Simulation summary

formula & system & theory & remark & energetically favored charge state with the Fermi level at the top of the valence band of amorphous In₂O₃ [e] & equilibrium defect charge in the n-type limit, EF = EC of amorphous In₂O₃ [e] \\
\hline
Sn on In's site with added F near the interface of amorphous HfO2 on amorphous In2O3 & 0.3 Å into the amorphous In2O3 from interface 1 & HISS & one site in one model; shallow levels aren't counted; includes a wider rearrangement of the stack; its depth differs with its charge & 2 & 0.00 \\